monoclinic CrMnS4 [#12] | r2SCAN+rVV10 | shortest Mn–S bond length: 2.34 Å | shortest Cr–S bond length: 2.36 Å
Rb4NaTl3I8 [R-3m] | r2SCAN+rVV10 | shortest Na–I bond length: 3.35 Å | shortest Tl–I bond length: 3.49 Å | shortest Rb–I bond length: 3.59 Å
cubic LaMgSrZn [#216] | DFT (r2SCAN) | shortest La–Mg bond length: 3.41 Å | shortest Sr–Mg bond length: 3.41 Å | shortest Sr–Zn bond length: 3.41 Å
monoclinic Hf5N3Zr [#12] | DFT (r2SCAN) | shortest Hf–N bond length: 2.22 Å | shortest Zr–N bond length: 2.24 Å
CuMnRhO6 [C2/c] | r2SCAN+U | shortest Mn–O bond length: 1.87 Å | shortest Rh–O bond length: 1.90 Å | shortest Cu–O bond length: 1.96 Å
orthorhombic AsMgNaO4 [#62] | DFT (r2SCAN) | shortest As–O bond length: 1.67 Å | shortest Mg–O bond length: 2.04 Å | shortest Na–O bond length: 2.28 Å
orthorhombic InRh4Ti3 [#51] | DFT (r2SCAN) | shortest Ti–Rh bond length: 2.61 Å | shortest Rh–In bond length: 2.74 Å
monoclinic Co3Er2Ge5 [#15] | DFT (r2SCAN) | shortest Co–Ge bond length: 2.28 Å | shortest Er–Ge bond length: 2.86 Å
orthorhombic Ni2Rh5V [#42] | DFT (r2SCAN) | shortest V–Rh bond length: 2.56 Å | distance between nearest rhodium atoms: 2.59 Å | shortest V–Ni bond length: 2.59 Å
Ti3Nb3Sb2 [Pmm2] | DFT (r2SCAN) | distance between nearest niobium atoms: 2.57 Å | shortest Ti–Nb bond length: 2.59 Å | distance between nearest titanium atoms: 2.62 Å | shortest Ti–Sb bond length: 2.92 Å
Sn6P2TeSe3 [C2/m] | r2SCAN+rVV10 | shortest Sn–P bond length: 2.77 Å | shortest Sn–Se bond length: 2.84 Å | shortest Sn–Te bond length: 3.03 Å
tetragonal Ga8Ni4Sc [#139] | DFT (r2SCAN) | shortest Ni–Ga bond length: 2.47 Å | shortest Sc–Ga bond length: 2.83 Å
KTlCaBr6 [P-31c] | r2SCAN+rVV10 | shortest Tl–Br bond length: 2.77 Å | shortest Ca–Br bond length: 2.88 Å | shortest K–Br bond length: 3.23 Å
La3SiBr3 [I4132] | r2SCAN+rVV10 | shortest La–Si bond length: 2.94 Å | shortest La–Br bond length: 3.14 Å
cubic RuSn [#221] | DFT (r2SCAN) | shortest Ru–Sn bond length: 2.78 Å
Mg14GaSb [Amm2] | DFT (r2SCAN) | shortest Mg–Ga bond length: 3.10 Å | distance between nearest magnesium atoms: 3.11 Å | shortest Mg–Sb bond length: 3.12 Å
orthorhombic Ag2Ca5Cu [#55] | DFT (r2SCAN) | shortest Ca–Cu bond length: 2.88 Å | shortest Ca–Ag bond length: 3.16 Å
monoclinic ClH3O5 [#14] | r2SCAN+rVV10 | shortest H–O bond length: 1.00 Å | shortest Cl–O bond length: 1.43 Å
trigonal AuBa6Cu [#163] | DFT (r2SCAN) | shortest Ba–Cu bond length: 3.26 Å | shortest Ba–Au bond length: 3.28 Å
orthorhombic CsNb2NdO7 [#26] | DFT (r2SCAN) | shortest Nb–O bond length: 1.76 Å | shortest Nd–O bond length: 2.35 Å | shortest Cs–O bond length: 3.00 Å
Cs4GeSe4 [P42/nmc] | r2SCAN+rVV10 | shortest Ge–Se bond length: 2.37 Å | shortest Cs–Se bond length: 3.61 Å
tetragonal Al2MnRh [#123] | DFT (r2SCAN) | shortest Mn–Al bond length: 2.61 Å | shortest Rh–Al bond length: 2.61 Å
Ce2US6 [Immm] | DFT (r2SCAN) | shortest U–S bond length: 2.78 Å | shortest Ce–S bond length: 2.82 Å
tetragonal ordered Hf3In0.75Al0.25 [#123] | DFT (r2SCAN) | shortest Hf–Al bond length: 3.05 Å | distance between nearest hafnium atoms: 3.05 Å | shortest Hf–In bond length: 3.11 Å
orthorhombic CdF5K2Rb [#71] | DFT (r2SCAN) | shortest Cd–F bond length: 2.16 Å | shortest K–F bond length: 2.56 Å | shortest Rb–F bond length: 3.13 Å
tetragonal In2Mg2Sr [#129] | DFT (r2SCAN) | shortest Mg–In bond length: 2.82 Å | shortest Sr–In bond length: 3.60 Å
tetragonal FeMoPtRh [#119] | DFT (r2SCAN) | shortest Fe–Rh bond length: 2.71 Å | shortest Mo–Pt bond length: 2.71 Å | shortest Mo–Rh bond length: 2.71 Å
CaAg2Au4Ga [R-3m] | DFT (r2SCAN) | shortest Au–Ga bond length: 2.55 Å | shortest Ag–Au bond length: 2.78 Å | shortest Ca–Au bond length: 3.02 Å
rhombohedral Nb3NpO12Rb2 [#166] | DFT (r2SCAN) | shortest Nb–O bond length: 1.95 Å | shortest Np–O bond length: 2.01 Å | shortest Rb–O bond length: 3.14 Å
trigonal CsF6HgRh [#149] | DFT (r2SCAN) | shortest Rh–F bond length: 1.98 Å | shortest Hg–F bond length: 2.33 Å | shortest Cs–F bond length: 2.98 Å
monoclinic BaCrF5 [#15] | r2SCAN+U | shortest Cr–F bond length: 1.87 Å | shortest Ba–F bond length: 2.54 Å
monoclinic Cl4InMnTl [#11] | r2SCAN+U+rVV10 | shortest Mn–Cl bond length: 2.34 Å | shortest In–Cl bond length: 3.02 Å | shortest Tl–Cl bond length: 3.15 Å